First-principles data

IrRe3 (Pm-3m) by DFT-r2SCAN => E_f -0.11 eV/atom
HfPSe (#71) by DFT-HSE06 => E_f -1.24 eV/atom